First-principles data

Task: estimate the WC result for a neutral In-on-Al antisite defect (InAl) in In2GaAlO6 [R3] (40-atom cell, chemical potentials of the pure elements) (remark: doubtful: it includes the strain energy of another functional's geometry).
Answer: formation enthalpy 4.66 eV

Q: What does optB88-vdW give for a neutral Ge vacancy defect (VGe) in a sheet of GeSb2Se4 (28-atom cell, chemical potentials of the pure elements) (remark: doubtful: it includes the strain energy of another functional's geometry)?
A: The formation enthalpy is 1.74 eV.

Task: estimate the DFT (PBE) result for a neutral Al vacancy defect (VAl) (next to 4 As) in Ga3Al2As4Sb [Cm] (30-atom cell, chemical potentials of the pure elements).
Answer: formation enthalpy 3.35 eV

Task: estimate the MACE-MPA-0 (machine-learned potential) result for a neutral Ge vacancy defect (VGe) (site 1 of 4) in ordered Si0.5Ge0.5 [P1] (32-atom supercell, Ge-rich conditions).
Answer: formation enthalpy 2.41 eV

Task: estimate the MACE-MPA-0 (machine-learned potential) result for a neutral Zr-on-Ti antisite defect (ZrTi) in HfZrTiN3 [P3m1] (24-atom cell, chemical potentials of the pure elements).
Answer: formation enthalpy 0.21 eV

Task: estimate the DFT (PBEsol) result for a neutral B interstitial (B_i) in LaAu [Cmcm] (-0.5% biaxial (001) strain, 24-atom supercell, La-rich conditions).
Answer: formation enthalpy 1.15 eV

Task: estimate the PBE+D3(BJ) result for a neutral Mo vacancy defect (VMo) in TaMoSSe3 [P3m1] (24-atom cell, chemical potentials of the pure elements).
Answer: formation enthalpy 5.67 eV

Q: What does MACE-MPA-0 (machine-learned potential) give for a neutral Ti vacancy in alpha-Ti [P63/mmc] (36-atom cell, from the pure elements)?
A: The formation enthalpy is 2.25 eV.
In experiments on Ti (P63/mmc), the vacancy formation energy is 1.27 eV.

Q: What does r2SCAN meta-GGA give for a neutral Fe vacancy (next to 3 Co, 10 Fe and 1 Pt) in PtCoFe6 [R-3m] (32-atom cell, from the pure elements) (remark: doubtful: it includes the strain energy of another functional's geometry)?
A: The formation enthalpy is 2.41 eV.

Task: estimate the rev-vdW-DF2 result for neutral interstitial W (W_i) in WMoSe2Te2 [P-6m2] (24-atom cell, chemical potentials of the pure elements).
Answer: formation enthalpy 4.32 eV

Q: What does PET-OMat-S (machine-learned potential) give for a neutral P vacancy defect (VP) in BaRu2P2 [I4/mmm] (25-atom cell, chemical potentials of the pure elements)?
A: The formation enthalpy is 4.44 eV.

Q: What does DFT (PBEsol) give for neutral interstitial Ti (Ti_i) in Ag2Ti3TeP6O24 [R3] (36-atom cell, chemical potentials of the pure elements)?
A: The formation enthalpy is 0.20 eV.